First-principles data

| Compound | Space group | Functional | Mean Bader basin volume (Ho) [Å³] | Mean Bader basin volume (W) [Å³] | Mean Bader basin volume (O) [Å³] | Mean Bader basin volume (Cl) [Å³] |
|---|---|---|---|---|---|---|
| monoclinic HoWO4Cl | C2/m | r2SCAN | 13.1 | 11.4 | 15.9 | 30.5 |